| crystal | system | method | remark | energy of the transition state relative to the neutral dangling bond alone, H2 in the gas and an electron at the conduction edge of GaAs [eV] | energy of the final state relative to the neutral dangling bond alone, H2 in the gas and an electron at the conduction edge of GaAs [eV] |
|---|---|---|---|---|---|
| a Ga dangling bond (backed by two As and one O) near the interface of Al2O3 on Ga-terminated GaAs(001) | 0.8 Å into the GaAs from interface 1, the upper cation-terminated (001) face of GaAs against Al2O3, total charge -1, reaction: Ga-H + H in a bond of the channel → bare Ga + H2 | DFT (r2SCAN) | one path at one site in one model; the H2 is bound to the site; an end point may not be fully relaxed; not checked against measurements | 0.64 | 0.50 |